Computed values

HfCl4 adsorbed on an amorphous Al2O3 surface carrying 7.2 F per nm², molecular adsorption, coverage 0.90 nm⁻²
functional: rev-vdW-DF2//r²SCAN+rVV10
remark: not checked against measurements; one small patch, and a learned potential made the glass; the surface is metastable, as it has a lower form; at best metastable, as a reacted form is lower in r2SCAN+rVV10
binding energy to the surface (negative if bound): -1.14 eV

alpha-quartz SiO2 (P3221), Na_i, total magnetic moment 0 μB for q = +1 and 1 μB for q = 0
functional: HISS
remark: one charge is never the lowest (negative U); such values missed their lab check
vertical absorption energy for exciting an electron from the defect at charge 0 to the conduction band: 4.27 eV
vertical emission energy for radiative hole capture at charge state 0: 4.71 eV

zinc-blende GeSi (F-43m), P on Ge's site, ordered model, charge +1
functional: r²SCAN
onsite force constant Φ_ii of the phosphorus atom along any direction: 11.8 eV/Å²

vapor-phase SiCl2 insertion into a bond of IrCl(CO)3 producing Ir(SiCl3)(CO)3
functional: ωB97M-V//ωB97X-D3(BJ)
remark: this method missed its lab check on transition metals' reaction enthalpies
H(products) − H(reactants) at 298 K: -210.8 kJ mol⁻¹
Gibbs free energy of reaction at 100 °C and 1 bar: -144.4 kJ mol⁻¹
Gibbs free energy of reaction at 200 °C and 1 bar: -125.9 kJ mol⁻¹
Gibbs free energy of reaction at 300 °C and 1 bar: -107.5 kJ mol⁻¹
Gibbs free energy of reaction at 400 °C and 1 bar: -89.2 kJ mol⁻¹

gaseous c-C4H2F6, name: 1,1,2,2,3,3-hexafluorocyclobutane
functional: binary-encounter-Bethe (BEB) theory on Hartree-Fock orbitals with an ωB97M-V threshold
remark: not checked against measurements; its ionization threshold is unsure
electron-impact total ionization cross section (TICS) at 12 eV: 0.00517 Å²
electron-impact total ionization cross section (TICS) at 15 eV: 0.182 Å²
electron-impact total ionization cross section (TICS) at 20 eV: 0.991 Å²
electron-impact total ionization cross section (TICS) at 30 eV: 4.28 Å²
electron-impact total ionization cross section (TICS) at 50 eV: 8.52 Å²
electron-impact total ionization cross section (TICS) at 70 eV: 10.5 Å²

clean (111) facet of Cu, reaction Hf(NMe2)4 → Hf(NMe2)3* + NMe2* (Hf(NMe2)4 = tetrakis(dimethylamido)hafnium) at a full inhibitor layer of benzotriazole (bound by benzotriazole → C6H4N3* + ½ H2; 4.7 per nm²), slab cell with a surface area of 1.48 nm²
functional: rev-vdW-DF2//r²SCAN+rVV10
remark: not checked against measurements; a surface atom is drawn up, over an unknown barrier; from a constrained structure, not a true saddle
E_TS − E(separated reactants): 3.04 eV
barrier height measured from the adsorbed state: 3.63 eV

solution-phase Si-Si bond oxidation of Si(OH)3-SiH3 (Si cluster model, oxidizer: HOCl, solvent: water), oxidation in a single elementary step, 1 molar etchant, 3 more waters included explicitly
functional: LC-ωPBE-D3(BJ)/SMD//B3LYP-D4
remark: this method missed its lab check; the change with temperature is unreliable
base-10 logarithm of the per-bond Eyring rate in s⁻¹ at 80 °C and an etchant concentration of 1 mol L⁻¹: -0.4

intermediate in the aqueous cleavage of the Si-O bond of Si(OH)2(O⁻)-OSiH3 (a cluster model of SiO2 in an alkali) by H3PO4, 3 further explicit waters, etchant at 1 mol/L, associative path; at this point: adduct
functional: ωB97M-V/SMD//B3LYP-D4
Si-O Wiberg bond order (bond to the leaving group): 0.57
IAO net charge q(Si) of the central atom: 1.86 e
IAO charge on the leaving O: -1.05 e

gaseous Se(vinyl), name: vinylselenium
functional: ωB97M-V//ωB97X-D3(BJ)
change in anion energy upon geometry optimization from the neutral structure: -0.05 eV

bare CoSi2(111), ending in a Si-Co-Si trilayer, O atom (bonded to N, and to Si of the surface) of intact adsorbed NO, coverage 0.91 per nm²
functional: r²SCAN+rVV10
O–N bond length: 1.43 Å
distance from adsorbate O to the bonded surface Si atom: 1.75 Å
height above the topmost non-hydrogen atom of the adsorbate-free surface: 1.3 Å

Ga-doped wurtzite Al0.75Sc0.25N with Ga on 16.7% of cation sites, film orientation (0001), +2% biaxial strain, single quasi-random Al28Sc12Ga8N48 supercell, lowest unconstrained path located for switching 48 formula units
functional: r²SCAN+rVV10
V/N_cation at the transition state: 23.27 Å³
lattice parameter ratio c/a of the transition-state structure: 1.506
calculated bandgap (at the transition state): 3.0 eV

aqueous cleavage of the Si-O bond of SiF2-O in the ring SiF2O(SiH2O) (a cluster model of strained SiO2) by water, extra explicit H2O: 3, medium: pure water, path: associative, not the lowest found
functional: PBE0-D3(BJ)/SMD//B3LYP-D4
remark: this method missed its lab check; rough, as a constrained structure stands in for a saddle
Gibbs energy of activation at 25 °C taken as the largest increase from the reactants or any preceding minimum: 32.0 kJ mol⁻¹

amorphous indium-gallium oxide (3:1 In:Ga), O atom (bonded to 3 In and 1 Ga; 3.27 Å from the defect) at interstitial H (charge +1; as a hydroxyl; nearest metals In at 2.6 Å, In at 2.6 Å, Ga at 2.8 Å, In at 2.8 Å and In at 3.2 Å)
functional: r²SCAN
remark: such values missed their lab check; a learned potential made the glass; includes a lasting rearrangement of the glass
oxygen-17 quadrupolar coupling C_Q: -2.03 MHz
electric field gradient asymmetry parameter: 0.88

gas-phase ligand exchange between WOF4 and AlH(CH3)2 to form WH(O)F3 and Al(CH3)2F
functional: collision theory for hard spheres 5 Å across
remark: not checked against measurements; no saddle was found, and the real rate may be far lower
log10 k_∞ at 100 °C (upper limit, k_∞ in cm³ molecule⁻¹ s⁻¹): -9.5
log10 k_∞ at 200 °C (upper limit, k_∞ in cm³ molecule⁻¹ s⁻¹): -9.4
log10 k_∞ at 300 °C (upper limit, k_∞ in cm³ molecule⁻¹ s⁻¹): -9.4
log10 k_∞ at 400 °C (upper limit, k_∞ in cm³ molecule⁻¹ s⁻¹): -9.4

one Pt atom on free-standing pristine monolayer 1H-MoS2, at 4% biaxial tension
functional: r²SCAN+rVV10
remark: this method missed its lab check
maximum binding energy over all sites, relative to the free atom (positive = bound): 3.40 eV
transition-state energy relative to the isolated atom, for passage through the sheet: -1.41 eV
lowest-energy-site energy with respect to bulk platinum: 2.71 eV
E_TS for penetration vs. bulk Pt: 4.70 eV

gas-phase dissociation AsHEt → AsH + C2H5
functional: ωB97M-V//ωB97X-D3(BJ)
remark: not checked against measurements
bond dissociation energy (BDE) at 0 K: 2.39 eV

SiH3CH3* → SiH2CH3* + H* on the Si-terminated NbSi2(10-12) surface
functional: r²SCAN+rVV10//rev-vdW-DF2
remark: the same calculation in rev-vdW-DF2 missed its lab check
activation energy from the adsorbed reactant: 0.03 eV
E_TS relative to the gas-phase reactant: -0.88 eV

bcc Mo Σ5 (310)[001] symmetrical tilt grain boundary with Cl impurity, areal solute density 1/0.78 nm⁻²
functional: r²SCAN
remark: not checked against measurements
free surface segregation energy E_seg (bulk Mo substitutional reference, most stable site on either fracture surface, exothermic negative): -6.57 eV

elementary step CH3C(CH2)O* + O* → CH2C(CH2)O* + OH* on Ru(10-15)
functional: optB88-vdW//rev-vdW-DF2
remark: the same calculation in rev-vdW-DF2 missed its lab check; the barrier may be too low, as DFT didn't follow the whole path
E_a relative to separately adsorbed reactants: 1.42 eV

Si3N4/GaN(1-100) stack, N atom (bonded to 1 Si at 1.80 Å and 3 Ga at 1.95 to 1.99 Å; 0.7 Å into the GaN from the interface) in a stack
functional: HSE06
remark: one small model of the interface
IAO atomic charge of nitrogen in the electronic ground state: -0.90 e

tetragonal SrTiO3 (I4/mcm), Mg_Ti, charge -2, atom: Ti with 6 O at 1.84 to 2.04 Å, 3.9 Å from the defect
functional: HSE06 ΔSCF on r²SCAN geometries
remark: such values missed their lab check, which had only other elements
change in titanium 2p binding energy from its perfect-crystal value: -0.23 eV

gas-phase dissociative electron attachment e⁻ + IrCp(C2H4)2 → Ir(C2H4)2⁻ + Cp
functional: r²SCAN-D4//ωB97X-D3(BJ)
remark: not checked against measurements
thermochemical onset at 0 K: 2.76 eV

the gas-phase dissociation MoCl2I⁻ → MoClI + Cl⁻
functional: ωB97M-V//ωB97X-D3(BJ)
remark: not checked against measurements
energy of dissociation at 0 K: 3.03 eV

N on O's site in amorphous Ga2O3, at an O site originally bonded to Ga at 1.84 Å, Ga at 1.84 Å, Ga at 1.91 Å, Fermi level at the conduction band minimum, against ½N2 and ½O2
functional: HISS
remark: a learned potential made the glass; not checked against measurements, and a related check on crystals missed; a single hole may be bound too weakly; one site in one model; may include the glass's own relaxation
defect formation energy, q = 0: 4.32 eV

perovskite-type LaLuO3, (001)-oriented film under -1% biaxial strain, space group P21/m
functional: r²SCAN+rVV10
remark: not checked against measurements; 4f levels left out
O contribution to the valence band maximum: 0.89
Lu contribution to the valence band maximum: 0.07
normalized projection of the CBM onto La atoms: 0.68
normalized projection of the CBM onto Lu atoms: 0.29

oxygen vacancy (V_O) close to the interface between amorphous Al2O3 and amorphous InGaZn4O7, 5.2 Å into the amorphous Al2O3 from interface 1, total charge +2, reaction: H in the O vacancy + H on a nearby anion → the vacancy + H2
functional: HSE06
remark: one path at one site in one model; an end point may not be fully relaxed; may include a change elsewhere in the stack; more than one step, with one saddle converged; the reactants have a lower arrangement; not checked against measurements
forward activation energy: 0.04 eV

thermal ALD of TiAl on Al-terminated γ-TiAl(110) from TiI4, then AlCl3, then H2, doses: 10 Pa for 2 s then 100 Pa for 10 s then 100 Pa for 10 s, with 5 s purges
functional: a mean-field microkinetic model on rev-vdW-DF2 (worse than guessing on published processes)
remark: this model missed its lab check; saturation is unsure, as dense layers rebuild the surface; etching; that may be false, as this functional puts deposition too far uphill; the amount may depend on the film's assumed reach
net growth per cycle (GPC) of Al at 400 °C: -7.5 atoms/nm²
net growth per cycle (GPC) of Ti at 400 °C: -7.5 atoms/nm²

Si2ON2 (Cmc21), interstitial Mn
functional: HSE06
remark: a lower state may be missing; this method missed its lab check on levels
ZPL for capture of a valence-band hole (initial charge state +1): 3.53 eV
lattice relaxation energy for hole capture by the +1 charge state: 0.89 eV
mean energy of the phonons coupled to hole capture by a centre of charge +1: 75 meV
ΔE_b (classical, nonradiative hole capture, q = +1): 1.95 eV
peak emission energy E_em for hole capture at charge +1 (if radiative): 2.63 eV
photoluminescence linewidth at room temperature for recombination of a valence-band hole with the defect in charge state +1: 0.64 eV

solid Nb(NEt2)5, molecular crystal, space group P1, 3 formula units per primitive cell
functional: rev-vdW-DF2
volumetric mass density: 1.227 g/cc

gaseous RhMeF, name: fluoro(methyl)rhodium
functional: ωB97M-V//ωB97X-D3(BJ)
ΔE_relax (cation, neutral geometry → cation geometry): -0.14 eV
change in anion energy upon geometry optimization from the neutral structure: -0.64 eV

Mg/Hf co-doped zinc-blende GaN (12.5% Mg and 12.5% Hf, as fractions of cation sites), fully relaxed, single Ga36Mg6Hf6N48 SQS
functional: HSE06 on r²SCAN+rVV10 geometries
remark: not checked against measurements
valence band top measured from that of the wurtzite phase, using anion alignment: -0.21 eV
LUMO level relative to the wurtzite phase's LUMO, aligned at the anions: -0.12 eV

fluorinated wurtzite ZnO(10-10), with 11.9 F per nm², surface Zn atom (bonded to 3 O and F; 2.6 Å below the surface's top heavy atom; one of 4 alike)
functional: r²SCAN+rVV10
remark: the surface is metastable, as it has a lower form
d_min(Zn–O): 1.87 Å
Zn-O bond length (max): 1.98 Å
Zn–F bond length: 2.05 Å